CH3CH2I adsorbed on Rh(111) precovered with 6.0 Cl per nm² (1.01 nm² cell) was studied in rev-vdW-DF2, where its minimum adsorbate–surface I–Rh distance equals 2.66 Å, its d_max(C-H) within the adsorbate equals 1.10 Å, its intramolecular C–C bond length of the adsorbed species equals 1.51 Å and its C–I bond length in the adsorbate equals 2.21 Å.